Computed values

| formula | theory | remark | migration energy of the substitutional fluorine–rhodium vacancy complex along [001] [eV] | migration energy of the substitutional fluorine–rhodium vacancy complex along [1-30] [eV] | energy barrier for interstitial fluorine migration parallel to [001] [eV] | energy barrier for interstitial fluorine migration parallel to [1-30] [eV] |
|---|---|---|---|---|---|---|
| F diffusion along the Σ5 (310)[001] symmetric tilt grain boundary in fcc Rh | r²SCAN | this method missed its lab check | 0.98 | 1.12 | 1.52 | 1.02 |